DFT results

LC-ωPBE-D3(BJ)/SMD//B3LYP-D4 run on oxidative attack of H₂O₂ on the Ge–Si bond of the GeF₃–SiH₃ cluster model of SiGe in water, 3 additional explicit water molecules, 1 M etchant, stepwise oxidation (remark: this method missed its lab check; the change with temperature is unreliable; another path, with a much lower barrier, may be taken instead; ωB97M-V's barriers for Ge and SiGe are far above those from measured etch rates) finished: log10 of the Eyring rate per bond in s⁻¹ (80 °C, 1 mol/L of etchant) = 1.7
DLPNO-CCSD(T)/CBS//B3LYP-D4 plus ωB97M-V/SMD solvation run on aqueous cleavage of the Si-N bond of SiCl(OH)2-NHSiH3 (a cluster model of nitride with leftover Cl) by acid hydrolysis with H3O⁺, 3 additional explicit water molecules, 1 M etchant, associative mechanism (remark: this method missed its lab check; the change with temperature is unreliable; ωB97M-V's Si-N barriers are far below those from measured etch rates) finished: log10 of the Eyring rate per bond in s⁻¹ (80 °C, 1 mol/L of etchant) = 2.9, log10 of the Eyring rate per bond in s⁻¹ (160 °C, 1 mol/L of etchant) = 3.0
LC-ωPBE-D3(BJ)/SMD//B3LYP-D4 run on Ga–As bond cleavage in GaCl₂(H₂O)-AsH₂ (a cluster model of GaAs) by OH⁻ in aqueous solution, 3 extra explicit H2O, [etchant] = 1 M, hydrolysis pathway (remark: this method missed its lab check; the change with temperature is unreliable; the metal has fewer neighbors than in many solids, so may react far more easily than its film; the metal may hold too few waters; ωB97M-V's barriers on metals are below measured ones) finished: log10 of the Eyring rate per bond in s⁻¹ (80 °C, 1 mol/L of etchant) = -3.6
LC-ωPBE-D3(BJ)/SMD//B3LYP-D4 run on aqueous cleavage of the Ge-O bond of Ge(GeH3)3-OGeH3 (a cluster model of germanium's native oxide) by water, 3 additional explicit water molecules, pure water, direct pathway without an adduct (remark: this method missed its lab check; the change with temperature is unreliable) finished: log10 of the Eyring rate per bond in s⁻¹ (80 °C, in pure water) = -3.3, log10 of the Eyring rate per bond in s⁻¹ (160 °C, in pure water) = -2.0